Simulation summary

crystal; symmetry; case; theory; remark; result
Ni8GeSi7; #2; -; DFT-r2SCAN; -; "crystallographic density Dx 6.35 g cm⁻³; energy above the convex hull of competing phases 12 meV atom⁻¹; cohesive energy 5.06 eV atom⁻¹; density of states at the Fermi level 0.26 per eV per atom"
Rb2Sn2S3; I213; -; r2SCAN+rVV10; -; net magnetic moment μ 0.00 μB per atom
CuIn2Se4(211) surface; #82; -; r2SCAN+rVV10; perhaps lowered by a distortion; surface energy 0.49 J/m2
NdCoSi3; I4mm; -; DFT-r2SCAN; -; "crystallographic density Dx 5.88 g cm⁻³; energy above the convex hull of competing phases -2 meV atom⁻¹; density of states at the Fermi level 0.34 per eV per atom"
Sr2Al7Ge; #99; -; anisotropic Eliashberg theory in r2SCAN; -; anisotropic Eliashberg Tc (r2SCAN) 1.0 K
Sc3GaO; #221; -; DFT-PBEsol; -; 300 K nanowire resistivity for a square cross section 8 nm on a side 41.3 μΩ cm
Fe9O10; #2; gap: HSE06, wavelength: 496, thickness: 200; r2SCAN+U with independent particles and HSE06's gap; -; "α(496 nm) 3.85 per μm; theoretical maximum solar cell efficiency for a film 200 nm thick 21.2 %; ε∞ (IPA) 5.32"
Ti4NbGe3; #140; -; DFT-r2SCAN; -; net magnetic moment μ 0.00 μB per atom